Calculated properties

1. triclinic CaBeSi$_{2}$S$_{6}$ [P1, No. 1]: HSE06 calculated band-gap energy 3.77 eV
2. tetragonal PdBi [P4/nmm, No. 129]: optB86b-vdW enthalpy of formation -0.11 eV per atom
3. orthorhombic KMn$_{2}$F$_{5}$ [Cmmm, No. 65]: r2SCAN+U total magnetic moment per atom 0.00 μB per atom
4. orthorhombic ZrCoH$_{3}$ [Cmcm, No. 63]: r2SCAN maximum on-site magnetic moment 1.17 μ_B, magnetization 0.00 T, absolute spin polarisation at the Fermi level 0.00 %, energetic preference for ferromagnetism over the lowest-lying alternative ordering -58 meV per magnetic atom
5. trigonal NaLi$_{5}$Mg$_{2}$V$_{8}$B$_{18}$F$_{2}$ [P3m1, No. 156]: r2SCAN enthalpy of formation -0.87 eV per atom
6. orthorhombic LaPt$_{4}$Hg [Cmmm, No. 65], (130)-oriented surface: r2SCAN workfunction 4.41 eV
7. Al2Ge3O9 [P2/m]: HSE06 calculated band-gap energy 4.49 eV
8. rhombohedral NaTi$_{5}$O$_{4}$ [R3m, No. 160]: r2SCAN+rVV10 density 4.75 g cm⁻³, formation energy with respect to competing phases 46 meV atom⁻¹, cohesive energy 6.00 eV per atom, density of states at the Fermi energy 0.34 per eV per atom
9. rhombohedral La$_{7}$IrO$_{12}$ [R$\bar{3}$, No. 148], (0001)-oriented surface: r2SCAN surface energy 0.89 J/m²
10. orthorhombic Sr$_{2}$SbO$_{2}$(PO$_{4}$) [Cmc2$_{1}$, No. 36]: r2SCAN calculated band-gap energy 3.22 eV
11. triclinic UO$_{2}$(SO$_{4}$) [P$\bar{1}$, No. 2]: r2SCAN+rVV10 density 5.32 g cm⁻³, formation energy with respect to competing phases 20 meV atom⁻¹, cohesive energy 5.63 eV per atom [experiment: UO2(SO4) (phase not stated): density = 5.24 g/cm³]
12. SrTe2O7 [P2/c]: r2SCAN enthalpy of formation -1.50 eV per atom
13. Ta10Te5Se13 [Cm]: r2SCAN+rVV10 volume 22.4 A^3/atom
14. rhombohedral In$_{2}$Se$_{2}$S [R3m, No. 160]: the study of doping limits (r2SCAN+rVV10, against HSE06's band edges) p-type doping limit above the VBM 0.37 eV, depth of the n-type pinning level below the bottom of the conduction band -0.36 eV
15. B2 YRh: r2SCAN total magnetic moment per atom 0.00 μB per atom
16. monoclinic Sc$_{2}$Hf$_{2}$ZrCoNi$_{4}$Sn$_{5}$ [C2, No. 5]: r2SCAN (remark: the magnetic order is undecided) maximum on-site magnetic moment 1.61 μ_B, magnetization 0.08 T, absolute spin polarisation at the Fermi level 11 %, energetic preference for ferromagnetism over the lowest-lying alternative ordering -1 meV per magnetic atom